Computed values

| Compound | Symmetry | System | Functional | Result |
|---|---|---|---|---|
| ScRhAu₂ | #123 | substitutional niobium impurity at the scandium site, 1-in-8 replacement | PET-OMAD-S (machine-learned potential) | substitution energy E_sub 2.15 eV |
| ZrNb2N | P4/nmm | (101) surface, 9.4 Å film | r2SCAN meta-GGA | workfunction 3.75 eV |
| Zr₂N (10-10) surface | #164 | film 14.1 angstroms in thickness | DFT (PBEsol) | calculated bandgap 0.00 eV |
| PtGaAl₄ (110) surface | #141 | film 10.5 angstroms in thickness | r2SCAN meta-GGA | mean density of states in a window of roughly ±0.2 eV centred on E_F 0.325 states/eV per atom |
| ordered PbZr₀.₅Ti₀.₅O₃ | #8 | neutral lead vacancy defect (5-fold site), periodic cell with 40 atoms | MS2 | calculated widest DOS gap near the Fermi level E_F 2.006 eV; calculated occupied-unoccupied gap 0.963 eV |
| CoNi3 | Imm2 | (100) surface, 3.7 Å film | r2SCAN meta-GGA | workfunction 4.26 eV |
| TaFe | #221 | neutral tantalum vacancy defect, periodic cell with 32 atoms | PBEsol+DMFT | maximum dynamically screened moment of a d shell in the paramagnetic state 0.908 μ_B; largest instantaneous d-electron local moment 1.879 μ_B |
| Hf₅Ge₃ | #193 | - | MS0 | mean density of states in a window of roughly ±0.4 eV centred on E_F 0.468 states/eV per atom |